wurtzite AlN with Zn on 16.7% of the cation sites and Zr on 16.7% of the cation sites, (0001) film at -1% biaxial strain, one quasi-random Al32Zn8Zr8N48 cell
functional: LDA
remark: not checked against measurements
static permittivity perpendicular to c (at fixed strain): 10.41
static permittivity along c (at fixed strain): 13.99

reaction AlH2(acac)* → AlH(acac)* + H* on Al-terminated θ-CuAl2(001), acac: acetylacetonate
functional: rev-vdW-DF2
remark: this method missed its lab check
energy of the transition state relative to the gas-phase reactant: -1.48 eV

fragmentation of SiHN(C(CH3)(NCH(CH3)2))(CH(CH3)2) adsorbed on Cu(111) into the surface species SiH and N,N'-diisopropylacetamidinate, iPr-amd: N,N'-diisopropylacetamidinate
functional: harmonic transition-state theory on r2SCAN+rVV10//rev-vdW-DF2
remark: the same calculation in rev-vdW-DF2 missed its lab check on barriers
log10 of the forward rate constant in s⁻¹ (200 °C): 7.5
log10 of the forward rate constant in s⁻¹ (300 °C): 8.4
log10 of the forward rate constant in s⁻¹ (400 °C): 9.0
log10 of the backward rate constant in s⁻¹ (300 °C, per site at unit coverages): 9.6

BH(ads) on Rh(111)
functional: RPBE//rev-vdW-DF2
remark: the same calculation in rev-vdW-DF2 missed its lab check
formation energy (against BH3(g) and H2(g)): -1.61 eV

indium gallium oxide (amorphous, 1 In per 2 Ga), O atom (bonded to 2 In and 2 Ga; 3.41 Å from the defect) at an O vacancy (charge 0; the missing O was bonded to 1 In and 2 Ga; nearest metals Ga at 1.6 Å, Ga at 1.8 Å, In at 2.2 Å, Ga at 3.2 Å and Ga at 3.5 Å)
functional: r²SCAN
remark: such values missed their lab check; a learned potential made the glass
quadrupole coupling C_Q of ¹⁷O: 1.08 MHz
field-gradient asymmetry η: 0.59

surface reaction SiHI2_ads → SiI2_ads + H_ads on CoSi(100), Co/Si termination
functional: r2SCAN+rVV10//rev-vdW-DF2
remark: not checked against measurements; the slab's lower magnetic state isn't used
reaction energy (each species adsorbed separately): 0.01 eV

clean (111) surface of iridium, Br atom (in Br2Si; bonded to Si) of reacted SiBr4 (split into Br2Si (on Ir) and 2 × Br (on Ir)), coverage 0.98 × 10¹⁴ cm⁻²
functional: PBEsol ΔSCF on r2SCAN+rVV10 geometries
remark: not checked against measurements; other products may be lower
core-level Br 3d5/2 binding-energy shift (relative to Br bonded to Si in gaseous SiBr4, after adding the adsorbate-free surface's work function): -1.76 eV

bond scission of adsorbed CH3NCH that gives CH3N* and CH* on the Al-terminated (110) surface of Al3Ta
functional: r2SCAN+rVV10//rev-vdW-DF2
remark: not checked against measurements
reaction energy (each species adsorbed separately): -0.68 eV

gas-phase reaction Al(C2H5)2(CH3) → Al(C2H5)(CH3) + C2H5
functional: CCSD(T)//PBE0-D3(BJ)
remark: not checked against measurements
reaction enthalpy at 298 K: 321.0 kJ/mol

CF4 on the hydroxylated (-111) facet of monoclinic-phase ZrO2 bearing 4.5 bridging OH nm⁻², undissociated, 0.75 molecules/nm²
functional: RPBE-D3//r2SCAN+rVV10
remark: not checked against measurements
adsorption energy (negative if bound): -0.15 eV

SiCl2N(CH3)2* dissociation to SiClN(CH3)2* + Cl* over the Ru/Si-terminated CsCl-type RuSi(110) slab
functional: harmonic transition-state theory on optB88-vdW//rev-vdW-DF2
remark: the same calculation in rev-vdW-DF2 missed its lab check on barriers
log10 of the forward rate constant in s⁻¹ (200 °C): 7.7
log10 of the forward rate constant in s⁻¹ (300 °C): 8.7
log10 of the forward rate constant in s⁻¹ (400 °C): 9.4
log10 of the backward rate constant in s⁻¹ (300 °C, per site at unit coverages): 9.9

m-HfO2(001)/a-SiO2 heterostructure, Si atom (bonded to 4 O at 1.62 to 1.65 Å; 4.6 Å from the defect's centre; 0.6 Å into the amorphous SiO2 from the interface) at interstitial H (charge +1; 1.5 Å into the amorphous SiO2 from the interface) in a stack
functional: PBEsol ΔSCF on HSE06 geometries
remark: atoms' shifts narrowly missed their lab check; one small model of the interface; the frozen core made Si's shifts 12% too large in test molecules
core-level Si 2p binding-energy shift (relative to the mean line inside the amorphous SiO2 without the defect): -0.29 eV
initial-state part of the Si 2p shift (relative to the mean line inside the amorphous SiO2 without the defect): 0.25 eV
final-state (screening) part of the Si 2p shift (relative to the mean line inside the amorphous SiO2 without the defect): -0.54 eV